Calculated properties

Task: estimate the r2SCAN+rVV10 result for the reaction C4H10O3P* + H2O → BuPO3H2 + OH* at a full inhibitor layer of butylphosphonic acid (bound by BuPO3H2 + H* → PC4H10O3* + H2; 5.1 per nm²) on Si(100)-(2×1), with one H on each dimer atom (1.18 nm² cell).
Answer: length of the O-Si bond created by the reaction, measured in the product 1.63 Å